Formula, System, Functional, Remark, Result
Sr-doped polar orthorhombic Hf0.25Zr0.75O2 (Pca2₁) with Sr on 3.12% of cation sites and charge-compensating vacancies on 1.56% of O sites, "fully relaxed, single Zr24Hf7SrO63 SQS", DFT-PBEsol, -, "average clamped static dielectric constant 25.6; long-axis (a) static dielectric constant, strain-clamped 22.2; static dielectric constant along b at fixed strain 27.3; κ along the polar axis c (static, fixed strain) 27.1"
Be-doped polar orthorhombic Hf0.5Zr0.5O2 (Pca2₁) with Be on 3.12% of cation sites and charge-compensating vacancies on 1.56% of O sites, "(001) thin film under +2% biaxial strain, one quasirandom Zr16Hf15BeO63 supercell", DFT (LDA), not checked against measurements, "average clamped static dielectric constant 24.4; static relative permittivity εr along the film normal at constant strain 24.8; tr(ε∞)/3 5.23; long-axis (a) static dielectric constant, strain-clamped 20.9; static dielectric constant along b at fixed strain 27.5; κ along the polar axis c (static, fixed strain) 24.8"
"monoclinic Hf0.5Zr0.5O2 of space group P21/c doped with Gd (3.12% of cation sites) and Sc (3.12% of cation sites), compensated by vacancies on 1.56% of O sites", "fully relaxed, single Hf15Zr15GdScO63 SQS", DFT-r2SCAN, -, "average clamped static dielectric constant 18.7; minimum principal value of the static relative permittivity tensor at fixed strain 15.6; intermediate principal static dielectric constant (strain-clamped) 19.5; ε_max^S (static, largest principal value) 20.9"
(111) rs-SrO/rs-BaO SL, "alternating 1 and 1 cation layers, zero-stress cell, space group R-3m, pseudocubic axes a ≤ b ≤ c, single domain, 0 K, constant strain", r2SCAN+rVV10 with PBEsol's Born charges and ε∞, not checked against measurements, mean zero-frequency dielectric permittivity ε(0) 28.0; out-of-plane static dielectric constant 27.2; static relative permittivity along the a axis 28.0; static permittivity in the b direction 28.0; zero-frequency relative permittivity for E ∥ c 28.0